Calculated properties

[PBE+D3(BJ)] cubic perovskite KBiO3: near-Fermi-level density of states (DOS, window half-width ≈ 0.4 eV) = 0.357 states/eV per atom, Voigt–Reuss–Hill shear modulus = 66.48 GPa, Hill-averaged Young's modulus = 157.8 GPa, elastic modulus C11 = 224.7 GPa, elastic modulus C12 = 13.44 GPa, elastic modulus C44 = 48.32 GPa
[DFT (LDA)] FeOCl-type HfNCl, neutral missing nitrogen atom, 24-atom cell, from the pure elements (remark: doubtful: it includes the strain energy of another functional's geometry): E_form = 5.4 eV